Simulation summary

Compound & Case & Theory & Remark & E_mix (reference: B₂CSe and B₂CS sheets of the same type) [meV atom⁻¹] \\
\hline
ordered B₂CSe₀.₅S₀.₅ & nanosheet & PET-OMAD-S (machine-learned potential) & doubtful: the cell and its end members may not have kept one structure & -4.652 \\
B6C3Se2S & sheet & GGA-PBEsol & doubtful: the cell and its end members may not have kept one structure & -11.03 \\